r2SCAN meta-GGA predicts that tetragonal ZnPt3V2 [P4/mmm, No. 123] (-0.75% strain applied along the [001] axis) has an electronic density of states near the Fermi level (within about 0.2 eV) of 0.574 states/eV per atom, an E(ε) − E(0) of 0.630 meV atom⁻¹ and a uniaxial stress (+ tensile, − compressive) of -1.868 GPa.
DFT-LDA predicts that InAl4P4Sb [R3m] (+3% uniaxial strain along [11-20]) has a calculated energy gap of 0.00 eV.
r2SCAN+D3(BJ) predicts that 3R-TaSe2 [R3m] (+4.5% shear strain between [1-100] and [11-20]) has an electronic density of states near the Fermi level (within about 0.2 eV) of 0.751 states/eV per atom, an average electron speed at the Fermi level of 2.769 10⁵ m/s, an E(ε) − E(0) of 8.205 meV atom⁻¹ and a τ_shear of 2.604 GPa.
HISS predicts that orthorhombic Ir2Ta2La [Fmmm, No. 69] has a V/N of 21.0 Å³ per atom.
PET-OMat-S (machine-learned potential) gives tetragonal Sn8AuCuNi2 [I4/mmm, No. 139] a VRH shear modulus G of 14.20 GPa, a modulus of elasticity (Hill average) of 39.90 GPa, a highest Γ-point phonon frequency of the simulation cell of 152.0 cm⁻¹, an energy of mixing ΔE_mix (reference states: NiCuSn4 and NiAuSn4, both in space group P4/mmm) of 6.866 meV atom⁻¹, a νH of 0.405 and a speed of sound (longitudinal, polycrystalline) of 3.312 km/s.
r2SCAN meta-GGA predicts that monoclinic MgGeP2O8 [C2/m, No. 12] (-2% strain applied along the [001] axis) (remark: without LO-TO splitting) has a maximum zone-center phonon frequency (no LO-TO splitting) of 1256 cm⁻¹.
LAK predicts that cubic IrRuMnNb [F-43m, No. 216] (biaxially strained by +1% in the (111) plane) has an electronic density of states near the Fermi level (within about 0.2 eV) of 0.159 states/eV per atom, an average electron speed at the Fermi level of 5.024 10⁵ m/s, a spin polarization around the Fermi energy of 6.94 % and a highest spin moment of any atom of 3.992 μ_B.
SevenNet-l3i5 (machine-learned potential) predicts that tetragonal IrRh2Co [I-4m2, No. 119] has an E_form of 0.04 eV per atom.